An O atom (bonded to 1 Ga and 2 Zn; 3.35 Å from the defect) at interstitial H (charge +1; as a hydroxyl; nearest metals Ga at 2.4 Å, Zn at 2.5 Å, Ga at 2.6 Å, Ga at 3.0 Å and Ga at 3.1 Å) in gallium zinc oxide (amorphous, 2 Ga per 1 Zn) was studied in LAK on r²SCAN geometries (remark: such values missed their lab check; a learned potential made the glass; the sign means little, as η is near 1), where its ¹⁷O NMR quadrupolar coupling parameter C_Q equals 4.65 MHz. Within LAK on r²SCAN geometries, an O atom (bonded to 3 In and 1 Zn; to 3 In without the defect; 3.83 Å from the defect) at interstitial H (charge -1; as a hydroxyl; nearest metals In at 2.6 Å, In at 3.0 Å, In at 3.0 Å, In at 3.3 Å and In at 3.3 Å) in indium zinc oxide (amorphous, 5 In per 1 Zn) (remark: such values missed their lab check; a learned potential made the glass; the structure isn't a minimum in HSE06; it may ionize in a larger cell; metals trap two of the electrons, and in HSE06 such forms are almost never as stable as charge +1; includes a lasting rearrangement of the glass) is found to have a ¹⁷O NMR quadrupolar coupling parameter C_Q of -2.16 MHz. Within HSE06 on r²SCAN geometries, an O atom (of a hydroxyl; neighbours Ga at 2.09 Å (which has 4 O), In at 2.40 Å (6 O), In at 2.40 Å (6 O); H at 0.973 Å; 0.97 Å from the defect) at interstitial H (charge -1; as a hydroxyl; nearest metals Ga at 2.6 Å, In at 2.6 Å, In at 2.6 Å, Ga at 3.1 Å and In at 3.2 Å) in amorphous In-Ga oxide (In:Ga = 1:1) (remark: such values missed their lab check; a learned potential made the glass; it may ionize in a larger cell; metals trap two of the electrons, and in HSE06 such forms are almost never as stable as charge +1; includes a lasting rearrangement of the glass) is found to have a ¹⁷O NMR quadrupolar coupling parameter C_Q of -6.12 MHz and an electric field gradient asymmetry parameter of 0.21. Within LAK on r²SCAN geometries, an O atom (bonded to 1 In, 1 Ga and 1 Zn; to 2 In, 1 Ga and 1 Zn without the defect; 3.46 Å from the defect) at an O vacancy (charge +2; the missing O was bonded to 3 In and 1 Ga; nearest metals In at 2.4 Å, In at 2.4 Å, In at 2.5 Å, Ga at 2.6 Å and Ga at 2.6 Å) in amorphous In-Ga-Zn-O (In:Ga:Zn = 2:3:1) (remark: such values missed their lab check; a learned potential made the glass; includes a lasting rearrangement of the glass) is found to have a ¹⁷O NMR quadrupolar coupling parameter C_Q of -4.47 MHz. An O atom (neighbours Ga at 1.78 Å (which has 4 O), Ga at 1.84 Å (4 O), In at 2.25 Å (6 O); 3.31 Å from the defect) at an O vacancy holding one H (charge -1; as H on metal; the missing O was bonded to 3 Ga; nearest metals Ga at 2.0 Å, Ga at 2.0 Å, Ga at 2.6 Å, In at 3.2 Å and Ga at 3.3 Å) in amorphous In-Ga oxide (In:Ga = 1:2) was studied in LAK on r²SCAN geometries (remark: such values missed their lab check; a learned potential made the glass; metals trap two of the electrons, and in HSE06 such forms are almost never as stable as charge +1), where its ¹⁷O NMR quadrupolar coupling parameter C_Q equals -3.77 MHz and its electric field gradient asymmetry parameter equals 0.75. An O atom (bonded to 4 In; 3.80 Å from the defect) at an O vacancy (charge 0; the missing O was bonded to 3 In; nearest metals In at 1.9 Å, In at 2.0 Å, In at 2.3 Å, In at 2.5 Å and In at 3.4 Å) in amorphous-phase In2O3 was studied in DFT (r2SCAN) (remark: such values missed their lab check; a learned potential made the glass; it may ionize in a larger cell; includes a lasting rearrangement of the glass; the sign means little, as η is near 1), where its ¹⁷O NMR quadrupolar coupling parameter C_Q equals -2.75 MHz and its electric field gradient asymmetry parameter equals 1. An O atom (bonded to 2 In, 1 Ga and 1 Zn; 2.97 Å from the defect) at interstitial H (charge -1; as a hydroxyl; nearest metals Ga at 2.5 Å, In at 2.7 Å, In at 3.0 Å, Ga at 3.1 Å and Zn at 3.1 Å) in amorphous In-Ga-Zn-O (In:Ga:Zn = 1:2:1) was studied in DFT (r2SCAN) (remark: such values missed their lab check; a learned potential made the glass; it may ionize in a larger cell; metals trap two of the electrons, and in HSE06 such forms are almost never as stable as charge +1), where its ¹⁷O NMR quadrupolar coupling parameter C_Q equals 2.58 MHz and its electric field gradient asymmetry parameter equals 0.22. Within HSE06 on r²SCAN geometries, an O atom (bonded to 2 Ga and 2 Zn; 3.47 Å from the defect) at an O vacancy holding one H (charge +1; as H on metal; the missing O was bonded to 2 Ga and 2 Zn; nearest metals Zn at 1.7 Å, Ga at 1.9 Å, Ga at 2.3 Å, Zn at 2.4 Å and Ga at 3.4 Å) in amorphous In-Ga-Zn-O (In:Ga:Zn = 1:3:2) (remark: such values missed their lab check; a learned potential made the glass) is found to have a ¹⁷O NMR quadrupolar coupling parameter C_Q of 2.78 MHz. An O atom (bonded to 2 In and 2 Zn at 1.97 to 2.28 Å) in amorphous In-Zn oxide (In:Zn = 1:2) (defect-free, quenched sample 5) was studied in HSE06 on r²SCAN geometries (remark: such values missed their lab check; a learned potential made the glass), where its ¹⁷O NMR quadrupolar coupling parameter C_Q equals -3.46 MHz. An O atom (bonded to 3 Ga; 3.14 Å from the defect) at an O vacancy holding one H (charge -1; as H on metal; the missing O was bonded to 1 In, 1 Ga and 1 Zn; nearest metals Ga at 1.7 Å, In at 2.0 Å, Zn at 2.2 Å, Ga at 3.2 Å and Ga at 3.7 Å) in amorphous In-Ga-Zn-O (In:Ga:Zn = 1:4:1) was studied in HSE06 on r²SCAN geometries (remark: such values missed their lab check; a learned potential made the glass; metals trap two of the electrons, and in HSE06 such forms are almost never as stable as charge +1), where its ¹⁷O NMR quadrupolar coupling parameter C_Q equals 4.49 MHz. An O atom (bonded to 3 Ga at 1.80 to 1.96 Å) in amorphous-phase Ga2O3 (sample 8, generated by quenching, no defect introduced) was studied in HSE06 on r²SCAN geometries (remark: such values missed their lab check; a learned potential made the glass), where its ¹⁷O NMR quadrupolar coupling parameter C_Q equals 5.44 MHz. Within DFT (r2SCAN), an O atom (bonded to 1 In and 3 Zn; 3.39 Å from the defect) at interstitial H (charge -1; as H on metal; nearest metals Zn at 1.7 Å, Zn at 1.7 Å, Zn at 2.6 Å, In at 2.6 Å and In at 3.3 Å) in amorphous In-Zn oxide (In:Zn = 1:5) (remark: such values missed their lab check; a learned potential made the glass; usually not the lowest form at this charge) is found to have a ¹⁷O NMR quadrupolar coupling parameter C_Q of -1.89 MHz and an electric field gradient asymmetry parameter of 0.79. Within DFT (r2SCAN), an O atom (bonded to 2 In and 1 Ga; to 3 In and 1 Ga without the defect; 3.87 Å from the defect) at an O vacancy holding one H (charge -1; as H on metal; the missing O was bonded to 3 In; nearest metals In at 1.9 Å, In at 2.0 Å, In at 2.4 Å, In at 3.0 Å and Ga at 3.5 Å) in amorphous In-Ga-Zn-O (In:Ga:Zn = 3:2:1) (remark: such values missed their lab check; a learned potential made the glass; metals trap two of the electrons, and in HSE06 such forms are almost never as stable as charge +1) is found to have a ¹⁷O NMR quadrupolar coupling parameter C_Q of 5.93 MHz and an electric field gradient asymmetry parameter of 0.42. Within HSE06 on r²SCAN geometries, an O atom (bonded to 1 In and 2 Ga at 1.82 to 2.29 Å) in indium gallium oxide (amorphous, 3 In per 1 Ga) (sample 5, generated by quenching, no defect introduced) (remark: such values missed their lab check; a learned potential made the glass) is found to have a ¹⁷O NMR quadrupolar coupling parameter C_Q of 4.52 MHz. An O atom (bonded to 1 In, 1 Ga and 1 Zn at 1.82 to 2.13 Å) in amorphous In-Ga-Zn oxide (In:Ga:Zn = 2:1:3) (defect-free, quenched sample 5) was studied in HSE06 on r²SCAN geometries (remark: such values missed their lab check; a learned potential made the glass), where its ¹⁷O NMR quadrupolar coupling parameter C_Q equals 4.43 MHz. Within DFT (r2SCAN), an O atom (bonded to 2 Ga and 1 Zn at 1.80 to 1.85 Å) in amorphous Ga-Zn oxide (Ga:Zn = 1:2) (defect-free, quenched sample 7) (remark: such values missed their lab check; a learned potential made the glass) is found to have a ¹⁷O NMR quadrupolar coupling parameter C_Q of 5.04 MHz and an electric field gradient asymmetry parameter of 0.21. An O atom (bonded to 1 Ga and 3 Zn; 3.68 Å from the defect) at an O vacancy (charge +2; the missing O was bonded to 2 Ga and 2 Zn; nearest metals Ga at 1.8 Å, Ga at 2.0 Å, Zn at 2.1 Å, Zn at 2.6 Å and Zn at 3.4 Å) in amorphous Ga-Zn oxide (Ga:Zn = 1:1) was studied in DFT (r2SCAN) (remark: such values missed their lab check; a learned potential made the glass), where its ¹⁷O NMR quadrupolar coupling parameter C_Q equals -3.21 MHz and its electric field gradient asymmetry parameter equals 0.27. Within HSE06 on r²SCAN geometries, an O atom (bonded to 3 Ga; 2.41 Å from the defect) at interstitial H (charge -1; as H on metal; nearest metals Zn at 1.6 Å, Ga at 1.7 Å, Ga at 3.0 Å, Ga at 3.1 Å and Ga at 3.6 Å) in amorphous Ga-Zn oxide (Ga:Zn = 5:1) (remark: such values missed their lab check; a learned potential made the glass; usually not the lowest form at this charge) is found to have a ¹⁷O NMR quadrupolar coupling parameter C_Q of 5.73 MHz. An O atom (bonded to 3 In and 1 Zn; 3.60 Å from the defect) at interstitial H (charge -1; as H on metal; nearest metals In at 1.9 Å, In at 2.2 Å, Ga at 2.8 Å, Zn at 2.9 Å and In at 2.9 Å) in amorphous In-Ga-Zn-O (In:Ga:Zn = 3:1:1) was studied in LAK on r²SCAN geometries (remark: such values missed their lab check; a learned potential made the glass; usually not the lowest form at this charge; the sign means little, as η is near 1), where its ¹⁷O NMR quadrupolar coupling parameter C_Q equals -2.56 MHz. An O atom (bonded to 1 In and 3 Zn; 3.26 Å from the defect) at an O vacancy holding one H (charge +1; as H on metal; the missing O was bonded to 4 Zn; nearest metals Zn at 1.9 Å, Zn at 2.0 Å, Zn at 2.0 Å, Zn at 3.0 Å and Zn at 3.5 Å) in indium zinc oxide (amorphous, 1 In per 3 Zn) was studied in DFT (r2SCAN) (remark: such values missed their lab check; a learned potential made the glass), where its ¹⁷O NMR quadrupolar coupling parameter C_Q equals 2.98 MHz and its electric field gradient asymmetry parameter equals 0.46. An O atom (bonded to 4 In at 2.09 to 2.35 Å) (the lower in coupling of 2 such) in indium zinc oxide (amorphous, 2 In per 1 Zn) (sample 7, generated by quenching, no defect introduced) was studied in DFT (r2SCAN) (remark: such values missed their lab check; a learned potential made the glass), where its ¹⁷O NMR quadrupolar coupling parameter C_Q equals -2.42 MHz and its electric field gradient asymmetry parameter equals 0.70. Within LAK on r²SCAN geometries, an O atom (bonded to 2 Ga; to 1 In and 2 Ga without the defect; 2.03 Å from the defect) at an O vacancy (charge +2; the missing O was bonded to 1 In and 2 Ga; nearest metals Ga at 2.1 Å, Ga at 2.3 Å, In at 2.4 Å, Ga at 3.1 Å and Ga at 3.2 Å) in indium gallium oxide (amorphous, 1 In per 5 Ga) (remark: such values missed their lab check; a learned potential made the glass; includes a lasting rearrangement of the glass) is found to have a ¹⁷O NMR quadrupolar coupling parameter C_Q of 3.76 MHz. An O atom (bonded to 3 In and 1 Ga; 2.41 Å from the defect) at an O vacancy holding one H (charge -1; as H on metal; the missing O was bonded to 1 In, 1 Ga and 1 Zn; nearest metals Ga at 1.5 Å, In at 1.9 Å, Zn at 2.4 Å, Ga at 3.4 Å and Ga at 3.6 Å) in amorphous In-Ga-Zn-O (In:Ga:Zn = 2:1:1) was studied in LAK on r²SCAN geometries (remark: such values missed their lab check; a learned potential made the glass; it may ionize in a larger cell; metals trap two of the electrons, and in HSE06 such forms are almost never as stable as charge +1), where its ¹⁷O NMR quadrupolar coupling parameter C_Q equals 1.92 MHz. Within DFT (r2SCAN), an O atom (bonded to 4 In at 2.20 to 2.23 Å) in indium gallium oxide (amorphous, 2 In per 1 Ga) (sample 6, generated by quenching, no defect introduced) (remark: such values missed their lab check; a learned potential made the glass; the sign means little, as η is near 1) is found to have a ¹⁷O NMR quadrupolar coupling parameter C_Q of 3.30 MHz and an electric field gradient asymmetry parameter of 0.97. Within LAK on r²SCAN geometries, an O atom (bonded to 4 Zn; 3.19 Å from the defect) at interstitial H (charge +1; as a hydroxyl; nearest metals Zn at 2.3 Å, Zn at 2.3 Å, Zn at 2.5 Å, Zn at 2.6 Å and Zn at 2.6 Å) in amorphous Ga-Zn oxide (Ga:Zn = 1:5) (remark: such values missed their lab check; a learned potential made the glass) is found to have a ¹⁷O NMR quadrupolar coupling parameter C_Q of 2.76 MHz. An O atom (bonded to 3 In; 1.49 Å from the defect) at interstitial H (charge -1; as a hydroxyl; nearest metals In at 2.6 Å, In at 2.7 Å, Ga at 2.7 Å, In at 2.8 Å and In at 3.0 Å) in amorphous In-Ga-Zn-O (In:Ga:Zn = 2:1:2) was studied in DFT (r2SCAN) (remark: such values missed their lab check; a learned potential made the glass; it may ionize in a larger cell; metals trap two of the electrons, and in HSE06 such forms are almost never as stable as charge +1; includes a lasting rearrangement of the glass; the sign means little, as η is near 1), where its ¹⁷O NMR quadrupolar coupling parameter C_Q equals -2.97 MHz and its electric field gradient asymmetry parameter equals 0.95. An O atom (bonded to 3 In and 1 Zn; 3.38 Å from the defect) at interstitial H (charge -1; as a hydroxyl; nearest metals In at 2.6 Å, In at 2.7 Å, In at 2.7 Å, In at 2.7 Å and In at 2.7 Å) in amorphous In-Ga-Zn oxide (In:Ga:Zn = 4:1:1) was studied in DFT (r2SCAN) (remark: such values missed their lab check; a learned potential made the glass; the structure isn't a minimum in HSE06; it may ionize in a larger cell; metals trap two of the electrons, and in HSE06 such forms are almost never as stable as charge +1), where its ¹⁷O NMR quadrupolar coupling parameter C_Q equals -3.45 MHz and its electric field gradient asymmetry parameter equals 0.66. Within DFT (r2SCAN), an O atom (bonded to 4 Zn; 3.47 Å from the defect) at an O vacancy (charge 0; the missing O was bonded to 1 In and 3 Zn; nearest metals In at 1.5 Å, Zn at 1.9 Å, Zn at 2.2 Å, Zn at 2.9 Å and Zn at 3.3 Å) in indium zinc oxide (amorphous, 1 In per 1 Zn) (remark: such values missed their lab check; a learned potential made the glass) is found to have a ¹⁷O NMR quadrupolar coupling parameter C_Q of 2.45 MHz and an electric field gradient asymmetry parameter of 0.44.